Simulation summary

DFT-HSE06 gives double perovskite Ba2ScNbO6 (remark: doubtful) a hole eff. mass (directional harmonic avg.) of 1.323 m₀.
DFT-PBEsol gives Rb2K2CdBi2 (R-3m, No. 166) a hole eff. mass (directional harmonic avg.) of 1.181 m₀.